First-principles data

| Crystal | System | Functional | Remark | Vertical level above valence band of orthorhombic Hf0.5Zr0.5O2 (charge +1 to +2) [eV] | Relaxation energy after the vertical transition (charge +1 to +2) [eV] | Mass-weighted displacement ΔQ between the charge states (+2/+1) [amu^½ Å] |
|---|---|---|---|---|---|---|
| V_O near the orthorhombic Hf₀.₅Zr₀.₅O₂(100)/amorphous SiO₂ interface | a-SiO₂ side, 4.6 Å from interface 2, site with 2 Si nearest neighbors | HSE06 | one site in one model; a metastable level; not converged with the cell's size; this method missed its lab check; includes rebonding | 0.40 | 3.23 | 10.9 |